DFT results

formula, case, theory, remark, CBM depth below vacuum [eV]
SrCaH4, "(010) film, about 14 Å thick (on the ordered crystal's own axes)", GGA-PBE, -, 0.89
Sn3S2Te3Se, atomically thin sheet, PBE+D3, doubtful, 5.29